First-principles data

crystal, system, method, remark, "removal energy at the easiest site found, with any ligands taken from the surface [eV]"
"AlN(10-10), with one OH on each top Al and one H on each top N, after adsorbing 6.5 HCl per nm²", "removal of one surface atom as NH3(g), 0.93 nm² cell", r2SCAN+rVV10, "not checked against measurements; a rebuilt layer, which a real surface needn't reach; an upper bound; the starting surface has a lower form", 1.70
clean Al(110) surface after uptake of 26.7 O atoms/nm², "removal of one surface atom as Al(g), 0.90 nm^2 surface supercell", RPBE//r2SCAN+rVV10, "not checked against measurements; a rebuilt layer, which a real surface needn't reach; an upper bound", 4.86
"Si(110), with one H on each top Si atom, after adsorbing 1.6 H per nm²", "removal of one surface atom as SiH4(g), 1.25 nm² cell", RPBE//r2SCAN+rVV10, "not checked against measurements; a rebuilt layer, which a real surface needn't reach; an upper bound", 1.58
clean Cu(100) surface after uptake of 7.9 O atoms/nm², "removal of one surface atom as CuO(g), 1.01 nm^2 surface supercell", r2SCAN+rVV10, not checked against measurements; an upper bound, 5.75
"hydroxylated monoclinic HfO2(001), with 7.6 bridging OH per nm², after replacing 7.6 OH per nm² by F", "removal of one surface atom as HfF4(g), 1.05 nm^2 surface supercell", rev-vdW-DF2//r2SCAN+rVV10, not checked against measurements; an upper bound, 5.68
"rearranged form of bare C54-TiSi2(001), after adsorbing 23.0 H per nm²", "removal of one surface atom as Ti(g), 1.57 nm^2 surface supercell", rev-vdW-DF2//r2SCAN+rVV10, "not checked against measurements; a rebuilt layer, which a real surface needn't reach; an upper bound", 7.22
"initially bare bixbyite In2O3(111), after adsorbing 10.1 HCl per nm²", "removal of one surface atom as H2O(g), 1.78 nm² cell", HSE06//r2SCAN+rVV10, "not checked against measurements; a rebuilt layer, which a real surface needn't reach; an upper bound", 0.10
"Si0.5Ge0.5(100)-2×1 with one H per dimer atom, post-replacement of 6.5 H/nm² with Br", "removal of one surface atom as SiBr(g), 1.23 nm^2 surface supercell", rev-vdW-DF2//r2SCAN+rVV10, not checked against measurements; an upper bound; one random arrangement of the alloy, 4.81
"rearranged form of amorphous SiO2 with OH, after adsorbing 1.4 HCl per nm²", "removal of one surface atom as H2O(g), 1.45 nm² cell", RPBE//r2SCAN+rVV10, "not checked against measurements; a rebuilt layer, which a real surface needn't reach; an upper bound; one patch of a glass that a learned potential made", 0.33
pristine GaN(10-10) after adsorption of 3.0 HF/nm², "removal of one surface atom as NH3(g), 0.99 nm^2 surface supercell", rev-vdW-DF2//r2SCAN+rVV10, not checked against measurements; an upper bound, 5.69
"originally adsorbate-free Ge(100) with buckled dimer rows in p(2×2) order, with 9.4 N nm⁻² added by adsorption", "removal of one surface atom as Ge(g), 1.28 nm^2 surface supercell", HSE06//r2SCAN+rVV10, "not checked against measurements; a rebuilt layer, which a real surface needn't reach; an upper bound", 5.59
OH-terminated a-Ta2O5 with 1.6 HF/nm² adsorbed (rearranged structure), "removal of one surface atom as H2O(g), 1.27 nm^2 surface supercell", rev-vdW-DF2//r2SCAN+rVV10, not checked against measurements; an upper bound; one patch of a glass that a learned potential made, 0.96